rev-vdW-DF2 gives RhCp(CO)2 adsorbed on Rh(211) precovered with 7.9 NH per nm² (1.78 nm² surface supercell) (remark: an adsorbate's ring lies on the surface, and has nearly left its metal) a shortest adsorbate-surface Rh-Rh bond length of 2.62 Å, a closest C(ads)–Rh(surf) contact of 1.97 Å, a d_max(Rh-C) within the adsorbate of 2.36 Å, an intramolecular Rh–H bond length of the adsorbed species of 1.87 Å, an intramolecular C–H bond length of the adsorbed species of 1.16 Å and a maximum C-C bond length within the adsorbate of 1.49 Å.